{"formula": "Zr10Si7", "sg": "P-31m", "case": "substitutional As on the Si site (As_Si) (6-fold site), site fraction 1/21", "xc": "LDA", "remark": "doubtful: it includes the strain energy of another functional's geometry", "substitution energy [eV]": -1.32}
{"formula": "Fe4YbGe2", "sg": "P4_2/mnm", "case": "(100) slab, film thickness 7.1 Å", "xc": "PBEsol", "calculated band gap [eV]": 0.00}
{"formula": "GeSi11", "sg": "P31m", "case": "substitutional Sb on the Si site (Sb_Si) (site 5 of 5), site fraction 1/66", "xc": "r2SCAN", "calculated widest gap near the Fermi level [eV]": 0.571, "calculated gap between filled and empty levels [eV]": 0.000}
{"formula": "ordered TaSi0.5Ge1.5", "sg": "Amm2", "xc": "PET-OMat-S (machine-learned potential)", "bulk modulus [GPa]": 147}
{"formula": "IrCo2Pt", "sg": "R-3m", "case": "(11-20) surface, 4.0 Å film", "xc": "SOGGA", "density of states within about 0.2 eV of the Fermi level [states/eV per atom]": 1.670, "largest spin moment on one atom [μB]": 1.987}
{"formula": "ordered Hg0.4Zn0.6Te", "sg": "Cm", "case": "(010) slab, film thickness 4.4 Å", "xc": "r2SCAN", "surface energy [J/m2]": 0.19}
{"formula": "NbCo3", "case": "(0001) film, about 14 Å thick, with Cu for the outermost Co", "xc": "PBEsol", "density of states within about 0.2 eV of the Fermi level [states/eV per atom]": 0.678, "spin polarisation near the Fermi level [%]": -1.93, "largest spin moment on one atom [μB]": 0.549}
{"formula": "Au2Ba8P", "sg": "C2/m", "case": "(001) slab, film thickness 14.8 Å", "xc": "r2SCAN", "density of states within about 0.2 eV of the Fermi level [states/eV per atom]": 1.126}
{"formula": "Ni3PdLaB", "sg": "P6/mmm", "case": "neutral Pd-on-La antisite (Pd_La) (18-fold site), pure-element reservoirs, 36-atom supercell", "xc": "HSE06", "remark": "doubtful: it includes the strain energy of another functional's geometry", "defect formation energy [eV]": 1.06}
{"formula": "NaCsTe", "sg": "P4/nmm", "case": "(100) slab, film thickness 10.5 Å", "xc": "PBEsol", "calculated band gap [eV]": 1.84}
{"formula": "β-arsenic(III) telluride", "sg": "R-3m", "case": "2D slab, 3-layer-thick film", "xc": "HSE06+D3", "calculated band gap [eV]": 0.63, "expt.": "bulk As2Te3 (amorphous): optical gap 0.83 eV (298 K, from (αħω)^1/2 extrapolation)"}
{"formula": "Zn5MnZr6", "sg": "Immm", "xc": "r2SCAN", "energy of formation [eV/atom]": -0.26}
{"formula": "ordered Hg0.2Zn0.8Te", "sg": "I-4m2", "case": "substitutional As on the Te site (As_Te) (site 1 of 3), site fraction 1/25", "xc": "r2SCAN", "lattice constant a [Å]": 4.357, "lattice constant c [Å]": 31.10, "mean distance from the doped site to its 4 nearest neighbours [Å]": 2.408, "change in volume per atom [%]": -1.093}
{"formula": "Pd4Sc2LaMg", "sg": "R-3m", "case": "(11-20) slab, film thickness 11.4 Å", "xc": "PBEsol", "density of states within about 0.2 eV of the Fermi level [states/eV per atom]": 0.736}
{"formula": "CuPtFe", "sg": "Imm2", "case": "(100) slab, film thickness 6.7 Å", "xc": "PBEsol", "surface energy [J/m2]": 2.28}
{"formula": "MgLiKO2", "sg": "C2/m", "case": "neutral Mg vacancy defect (Vac_Mg), pure-element reservoirs, 30-atom supercell", "xc": "PBEsol+D3(BJ)", "remark": "doubtful: it includes the strain energy of another functional's geometry", "defect formation energy [eV]": 7.50}